First-principles data

diamond cubic Si (Fd-3m), Au on Si's site next to interstitial vanadium (V, which isn't a vacancy), charge 0, spin 1, about C3v symmetry by r2SCAN on HSE06 geometries => spin population summed over all Au atoms -0.12 electrons, spin population summed over all Si atoms 0.03 electrons, spin population summed over all V atoms 2.09 electrons
wurtzite GaN (P63mc, hexagonal), Au_Ga, charge q = 0, electron spin 1, symmetry ≈ Cs by PBEsol on HSE06 geometries (remark: the ground state is unsure) => spin population summed over all Au atoms 0.59 electrons, spin population summed over all Ga atoms 0.07 electrons, spin population summed over all N atoms 1.34 electrons